First-principles data

We ran GGA-PBE on LiCoNi₃Si₃ [R3, no. 146] and found that its magnetic moment is 0.00 μ_B/atom.
When wurtzite BeO is calculated with BEEF-vdW, the magnetic moment is 0.00 μ_B/atom.
We ran r²SCAN on LiMnSe₂ [P-6m2, no. 187] and found that its magnetic moment is 1.03 μ_B/atom.
When Mn₃Co₈Si₅ [Pm-3m, no. 221] is calculated with r²SCAN, the magnetic moment is 1.06 μ_B/atom.
When MgMn₄ZnAs₄ [I-42m, no. 121] is calculated with r2SCAN+rVV10, the magnetic moment is 0.00 μ_B/atom.
We ran r2SCAN+rVV10 on TiNbSe₄ [P2/m, no. 10] and found that its magnetic moment is 0.00 μ_B/atom.
When Cr₃F₈ [P-1, no. 2] is calculated with HSE, the magnetic moment is 0.36 μ_B/atom.
We ran r²SCAN on V₂ClF₃ [R-3m, no. 166] and found that its magnetic moment is 0.00 μ_B/atom.
We ran r²SCAN on KZn4TlSb4 [I222] and found that its magnetic moment is 0.00 μ_B/atom.
We ran GGA-PBE on Pd3Sn7Sb2 [P-3m1] and found that its magnetic moment is 0.00 μ_B/atom.
When Li₅TlS₄ [P-4m2, no. 115] is calculated with r²SCAN, the magnetic moment is 0.00 μ_B/atom.
We ran r2SCAN+U+rVV10 on FeTiO3 [P1] and found that its magnetic moment is 0.60 μ_B/atom.
We ran r2SCAN+D4 on AsS₂BrF₆ [P1, no. 1] and found that its magnetic moment is 0.00 μ_B/atom.
When CrCoNiGa [F-43m, no. 216] is calculated with GGA-PBE, the magnetic moment is 0.99 μ_B/atom.
We ran r2SCAN+U on Li₂VTe₂O₉ [P-1, no. 2] (remark: the magnetic order is undecided) and found that its magnetic moment is 0.07 μ_B/atom.
When La₂NiAlI [P-6m2, no. 187] is calculated with r²SCAN, the magnetic moment is 0.00 μ_B/atom.
We ran GGA-PBE on EuAsTe [Pnma] and found that its magnetic moment is 2.13 μ_B/atom.
When SrBiS₂F [P4/nmm, no. 129] is calculated with r2SCAN+rVV10, the magnetic moment is 0.00 μ_B/atom.
When cubic perovskite AgNiF₃ [Pm-3m, no. 221] is calculated with r2SCAN+U, the magnetic moment is 0.00 μ_B/atom.
When BP [I-43d] is calculated with HSE, the magnetic moment is 0.00 μ_B/atom.
When Sb2O5 [C2/c] is calculated with r²SCAN, the magnetic moment is 0.00 μ_B/atom.
When EuRhAs [P63/mmc] is calculated with r²SCAN, the magnetic moment is 0.00 μ_B/atom.
When MnRuBr₆ [C2, no. 5] is calculated with r2SCAN+U+rVV10, the magnetic moment is 0.00 μ_B/atom.
When Gd₃Mg₄Ag₂ [P-6, no. 174] is calculated with GGA-PBE, the magnetic moment is 2.55 μ_B/atom.